Simulation summary

We ran PBEsol on zirconium silicate (F$\bar{4}$3m) and found that its E$_{form}$ is -3.0 eV atom⁻¹. When ZrSiO4 (zircon, I41/amd) is measured, the formation enthalpy is -2023.8 kJ/mol (298 K).